Calculated properties

Ce3CaRb4S8 (space group R-3m, No. 166) / r2SCAN+rVV10 / ωp 0.11 eV / Fermi velocity vF (rms) 0.10 ×10⁵ m/s / ρ0λ product 533 ×10⁻¹⁶ Ω m² / lowest plasma frequency ωp 0.02 eV / largest principal plasma frequency 0.13 eV / ρλ product along the best axis 365 ×10⁻¹⁶ Ω m²
VNbSe4 (space group P2/m, No. 10) / r2SCAN+rVV10 (remark: metallic, and in good metals electrons carry most of the heat) / Pugh's ratio B/G 1.77 / compressional wave velocity 3.34 km s⁻¹ / transverse elastic wave velocity vt 1.89 km s⁻¹ / mean acoustic wave velocity 2.11 km s⁻¹ / Debye characteristic temperature 224 K / minimum lattice thermal conductivity 0.50 W/(m K)
Sr2Pt4AgAs3 (space group P-4m2) / r2SCAN meta-GGA / CIE 1976 lightness 75 / CIELAB red-green coordinate a* -5 / b* value 7 / chroma C* 9
CuPt3Pd6 (space group P21/m, No. 11) / r2SCAN meta-GGA / magnetization 0.16 T / degree of spin polarisation at the Fermi energy -19 %
Bi6CoO8(SO4)2 (space group C2) / HSE06 hybrid DFT / calculated bandgap 3.51 eV
RhBaSbO6 (space group P312, No. 149) / r2SCAN meta-GGA / main component Vzz of the EFG tensor at Ba -8.41 ×10²¹ V/m² / asymmetry parameter η of the Ba EFG tensor 0.00 / magnitude of CQ(Ba) 48.0 MHz / highest zero-field quadrupole resonance frequency of the Ba nuclei 24.0 MHz / main component Vzz of the EFG tensor at Rh -19.1 ×10²¹ V/m² / asymmetry parameter η of the Rh EFG tensor 0.00
V2BaO5 (space group Pmmn, No. 59) / r2SCAN+U shifted to the HSE06 gap / direct optical absorption onset E_onset at 1 μm⁻¹ 3.42 eV / calculated absorption onset relative to the band gap 0.11 eV / direct optical absorption onset E_onset at 10 μm⁻¹ 4.01 eV / linear absorption coefficient (direct transitions, 589 nm) 0.00 per μm / ideal solar cell efficiency η (thickness L = 0.5 μm, direct absorption) 1.5 %
In6NiLa (space group P4/mmm, No. 123) / r2SCAN meta-GGA / enthalpy of formation -0.33 eV per atom
PtHfGe (space group Pnma, No. 62) / r2SCAN meta-GGA / cell volume per atom 16.8 Å³ per atom
Be2Gd2GeSi (space group P-6m2, No. 187) / r2SCAN meta-GGA / imaginary part of the interband dielectric function at 3 eV 12 / imaginary part of the interband dielectric function at 5 eV 9.1
GaBiSr2S5 (space group Cmc21, No. 36) / r2SCAN+rVV10 / modulus of elasticity in shear 26.6 GPa / Young modulus 68.0 GPa / Poisson ratio (ν) 0.28 / volumetric mass density 4.68 g/cm³ / bulk modulus 50.9 GPa / universal anisotropic index 0.74
Ag4Pd2Sr (space group I4/mmm, No. 139) / r2SCAN meta-GGA / single-crystal elastic constant C11 120 GPa / single-crystal elastic constant C12 95.8 GPa / single-crystal elastic constant C13 59.7 GPa / single-crystal elastic constant C33 163 GPa / single-crystal elastic constant C44 25.6 GPa / single-crystal elastic constant C66 46.8 GPa
Ni15MgGe4 (space group P4/mmm, No. 123) / r2SCAN meta-GGA / distance between the nearest nickel and germanium atoms 2.47 Å / dNN(Ni–Ni) 2.48 Å / distance between the nearest magnesium and nickel atoms 2.51 Å
LaNiZr2N4 (space group Cmcm) / r2SCAN meta-GGA / single-crystal elastic constant C11 400 GPa / single-crystal elastic constant C12 126 GPa / single-crystal elastic constant C13 93.4 GPa / single-crystal elastic constant C22 399 GPa / single-crystal elastic constant C23 130 GPa / single-crystal elastic constant C33 351 GPa
Hf2PTe (space group P63/mmc, No. 194) / r2SCAN meta-GGA (remark: metallic, and in good metals electrons carry most of the heat) / Pugh's ratio B/G 1.80 / compressional wave velocity 4.38 km s⁻¹ / transverse elastic wave velocity vt 2.48 km s⁻¹ / mean acoustic wave velocity 2.75 km s⁻¹ / Debye characteristic temperature 298 K / minimum lattice thermal conductivity 0.68 W/(m K)
SrYGa3 (space group Cmcm) / r2SCAN meta-GGA / unscreened Drude plasma frequency ħω_p 3.16 eV / minimum unscreened plasma energy over polarizations 1.74 eV / energy of the lowest plasmon mode 12.75 eV / absorptance averaged over the solar spectrum in the opaque limit 50 % / visible transmittance T_vis at a film thickness of 10 nm 30 % / hyperbolic bandwidth 0.00 eV
RhNi5Ge2 (space group Pbam, No. 55) / r2SCAN meta-GGA / cell volume per atom 11.6 Å³ per atom
CuPt5 (space group Cmmm, No. 65) / r2SCAN meta-GGA / density of electronic states at εF 0.89 per eV per atom
Sr2NiIr3Sb4 (space group P-4m2) / r2SCAN meta-GGA / CIE 1976 lightness 73 / CIELAB red-green coordinate a* 1 / b* value 5 / chroma C* 5
C15H17N3OS (space group P-1, No. 2) / r2SCAN+rVV10 / magnitude of CQ(S) 29.6 MHz / highest zero-field quadrupole resonance frequency of the S nuclei 16.8 MHz
Mn6Si2B (space group P-62m, No. 189) / r2SCAN meta-GGA / imaginary part of the interband dielectric function at 3 eV 12 / imaginary part of the interband dielectric function at 5 eV 7.8
NpLi3S4 (space group P2/c, No. 13) / r2SCAN meta-GGA / enthalpy of formation -1.53 eV per atom
double perovskite TaFeCa2O6 / r2SCAN+U / average Bader charge of Ca 1.61 e / average Bader charge of Fe 1.96 e / average Bader charge of Ta 2.98 e / average Bader charge of O -1.36 e
CaNi2GeN (space group Cmcm) / r2SCAN meta-GGA / distance between the nearest nickel and nitrogen atoms 1.80 Å / distance between the nearest nickel and germanium atoms 2.38 Å / distance between the nearest calcium and nitrogen atoms 2.51 Å
BaMgHgF6 (space group Imma) / r2SCAN meta-GGA / calculated bandgap 3.20 eV
TaTlCs2O4 (space group Imm2, No. 44) / r2SCAN shifted to the HSE06 gap / refractive index at 589 nm for light polarized along a 1.88 / real part of the refractive index for E ∥ b at 589 nm 1.87 / refractive index along the c axis at 589 nm 1.87
Zr8C3O2 (space group C2/m) / r2SCAN meta-GGA / single-crystal elastic constant C11 296 GPa / single-crystal elastic constant C12 96.8 GPa / single-crystal elastic constant C13 99.4 GPa / single-crystal elastic constant C22 302 GPa / single-crystal elastic constant C23 113 GPa / single-crystal elastic constant C33 315 GPa
TlCe4S8 (space group C2/m) / r2SCAN+rVV10 / net spin moment 0.08 μ_B/atom
Na2Ni2CoO6 (space group C2/m) / r2SCAN+U / enthalpy of formation -1.27 eV per atom
CaIrAl6 (space group P4/mmm) / r2SCAN meta-GGA / distance between the nearest iridium and aluminum atoms 2.52 Å / dNN(Al–Al) 2.53 Å / distance between the nearest calcium and aluminum atoms 3.24 Å
NaMgAlS3O12 (space group R3c, No. 161) / HSE06 hybrid DFT / calculated Eg (direct) 7.47 eV / calculated band gap including spin-orbit coupling 7.47 eV
Co5P8O28 (space group P-1, No. 2) / r2SCAN+U / cell volume per atom 13.3 Å³ per atom